First-principles data

- orthorhombic InMgBa (space group Pnma): r²SCAN color coordinate L* 76, CIELAB a* (+ red, − green) 3, yellowness (b*) -3, colour coordinate C* (CIELAB) 4
- FeNi4Pt4 (space group I4/mmm): r²SCAN color coordinate L* 87, CIELAB a* (+ red, − green) 0.00, yellowness (b*) 3, colour coordinate C* (CIELAB) 3
- tetragonal W₃Nb₅ (space group P4/mmm): r²SCAN color coordinate L* 80, CIELAB a* (+ red, − green) 1, yellowness (b*) 1, colour coordinate C* (CIELAB) 2
- monoclinic Au₂Ag₂Cu₃ (space group C2/m): r²SCAN color coordinate L* 85, CIELAB a* (+ red, − green) 3, yellowness (b*) 12, colour coordinate C* (CIELAB) 12
- tetragonal NiZrBC (space group P4/nmm): r²SCAN color coordinate L* 75, CIELAB a* (+ red, − green) 2, yellowness (b*) 1, colour coordinate C* (CIELAB) 3
- rhombohedral ordered Ba₀.₂₅Sr₀.₇₅Mg₂ (space group R3m): r²SCAN color coordinate L* 88, CIELAB a* (+ red, − green) 0.00, yellowness (b*) 19, colour coordinate C* (CIELAB) 19
- tetragonal Ga₄Rh₃Mn (space group P4/mmm): r²SCAN color coordinate L* 75, CIELAB a* (+ red, − green) 2, yellowness (b*) 0.00, colour coordinate C* (CIELAB) 2
- monoclinic Ga₆Ag₅Mg (space group C2/m): r²SCAN color coordinate L* 88, CIELAB a* (+ red, − green) 2, yellowness (b*) 0.00, colour coordinate C* (CIELAB) 2
- orthorhombic Au₃IrNb₁₂ (space group Pmmm): r²SCAN color coordinate L* 85, CIELAB a* (+ red, − green) 0.00, yellowness (b*) 0.00, colour coordinate C* (CIELAB) 1
- tetragonal Pt₃Mo (space group I4/mmm): r²SCAN color coordinate L* 86, CIELAB a* (+ red, − green) -2, yellowness (b*) 1, colour coordinate C* (CIELAB) 2
- orthorhombic Bi₃Rh₄Sr₂ (space group Cmce): r²SCAN color coordinate L* 75, CIELAB a* (+ red, − green) 2, yellowness (b*) 7, colour coordinate C* (CIELAB) 8
- Pd6In2H (space group Fm-3m): r²SCAN color coordinate L* 85, CIELAB a* (+ red, − green) -1, yellowness (b*) 7, colour coordinate C* (CIELAB) 7
- orthorhombic AlYbCsTe₃ (space group Cmcm): r2SCAN+rVV10 color coordinate L* 51, CIELAB a* (+ red, − green) 0.00, yellowness (b*) -3, colour coordinate C* (CIELAB) 3
- rhombohedral Zr₂CS (space group R3m): r²SCAN color coordinate L* 70, CIELAB a* (+ red, − green) 2, yellowness (b*) 7, colour coordinate C* (CIELAB) 8
- TiNiSi-type PdYbSb: r²SCAN color coordinate L* 67, CIELAB a* (+ red, − green) -2, yellowness (b*) -5, colour coordinate C* (CIELAB) 6
- tetragonal InPd₆Ge (space group P4/mmm): r²SCAN color coordinate L* 86, CIELAB a* (+ red, − green) 0.00, yellowness (b*) 3, colour coordinate C* (CIELAB) 3